Ba2Cd3Bi4 [Cmce] by r2SCAN+rVV10 -> crystallographic density D$_x$ 8.49 g/cc, formation energy ΔE$_{cp}$ relative to the most competing phases -1 meV atom⁻¹, cohesive energy E$_c$ 2.67 eV/atom, density of states at the Fermi energy 0.32 per eV per atom
Ca$_3$Cu$_2$Zn$_3$ [Cmcm] by DFT-r2SCAN -> mean atomic volume 21.0 Å3/atom
Be$_2$MnPt (1 1 1) [Fm$\bar{3}$m] by DFT-r2SCAN -> WF 3.91 eV
AlB2-type CaGa2 [P6/mmm] by DFT-r2SCAN -> mean atomic volume 22.8 Å3/atom
ordered Hg$_{0.5}$Zn$_{0.5}$Te [P$\bar{4}$m2] by DFT-r2SCAN -> particle elongation (Gibbs–Wulff construction) 1, flatness of the Wulff construction 1.17, area fraction of the dominant facet family in the Wulff shape 53 %, ⟨γ⟩_Wulff 0.22 J m-2, energy of formation for a particle 5 nanometres in size -0.315 eV/atom, Wulff shape sphericity Ψ 0.93
Ba$_8$O$_{48}$SiSr$_8$Ti$_{15}$ [I4mm] by r2SCANh -> theoretical fundamental gap including spin–orbit effects 3.08 eV, crystallographic density D$_x$ 5.63 g/cc, formation energy ΔE$_{cp}$ relative to the most competing phases 24 meV atom⁻¹
BiIn$_2$Se [I4$_1$/amd], neutral indium vacancy defect (Vac$_\text{In}$) by r2SCAN+rVV10 -> vacancy-induced change in total magnetic moment 0.00 μ_B
ordered Ga$_{0.5}$Al$_{0.5}$As$_{0.5}$P$_{0.5}$ [I2$_1$2$_1$2$_1$] by DFT-HSE06 -> theoretical direct gap E$_g$^dir 2.20 eV, theoretical fundamental gap including spin–orbit effects 2.07 eV
Ga7AlSb8 [F-43m] by DFT-HSE06 -> theoretical fundamental gap including spin–orbit effects 0.60 eV, crystallographic density D$_x$ 5.34 g/cc, formation energy ΔE$_{cp}$ relative to the most competing phases 2 meV atom⁻¹
As$_4$BaCo$_4$La [P4/mmm] by DFT-r2SCAN -> mean atomic volume 18.6 Å3/atom
Y24Cu7MoO48 [P1] by r2SCAN+U (remark: the magnetic order is undecided) -> largest local moment 0.92 μ_B, net magnetization 0.03 T, magnetic energy difference ΔE = E$_{other}$ − E$_{FM}$ (lowest-energy other order) 0.0 meV per magnetic atom
Pt5AuS8 [F-43m] by DFT-r2SCAN -> mean atomic volume 18.5 Å3/atom